First-principles data

Within DFT-PBEsol, antipolar Pbca-Hf$_{0.5}$Zr$_{0.5}$O$_{2}$ with 6.25% of the host cations replaced by silicon (epitaxially strained to the (111) plane of the polar phase at +2% biaxial strain, in its own lowest-energy orientation, single Hf$_{15}$Zr$_{15}$Si$_{2}$O$_{64}$ SQS) (remark: not checked against measurements) is found to have an energy relative to the monoclinic film of 49.3 meV per formula unit.